Calculated properties

| formula | symmetry | case | theory | nearest-neighbour Re–N distance, charge state +1 [Å] | off-centre displacement of the Re atom at charge +1 [Å] | nearest-neighbour Re–N distance, charge state 0 [Å] | off-centre displacement of the Re atom at charge 0 [Å] | nearest-neighbour Re–N distance, charge state -1 [Å] | off-centre displacement of the Re atom at charge -1 [Å] |
|---|---|---|---|---|---|---|---|---|---|
| Al7GaN8 | Cm | Re at the Ga position (Re_Ga), an ordered alloy | DFT-HSE06 | 1.92 | 0.27 | 1.99 | 0.41 | 2.08 | 0.14 |